DFT results

Compound & Symmetry & System & Functional & ΔE$_{RPBE}$ vs. competing-phase mixture [meV per atom] \\
\hline
CaPt(CN)$_2$ & No. 38 & compare: mixture & RPBE against the same mixture & 160 \\
Cu$_3$ScAl$_4$O$_{12}$ & No. 204 & compare: mixture & RPBE against the same mixture & 76 \\
Hg2TiI6 & P-1 & compare: mixture & RPBE against the same mixture & 47 \\
Y$_3$Pd$_4$Si$_4$ & No. 71 & compare: mixture & RPBE against the same mixture & 30 \\
CaNi5Si3 & Cmcm & compare: mixture & RPBE against the same mixture & -21 \\
LiOsWO$_6$ & No. 150 & compare: mixture & RPBE against the same mixture & 94 \\
Mo$_2$Te$_3$Se & No. 160 & compare: mixture & RPBE against the same mixture & 6 \\
Cu2ZnO4 & Fd-3m & compare: mixture & RPBE against the same mixture & 97 \\